Computed values

We ran WC on a (10-10) film of MgIn2As2 (about 10 Å thick (on the ordered crystal's own axes), with Ga for the outermost In) and found that its theoretical bandgap energy is 0.00 eV.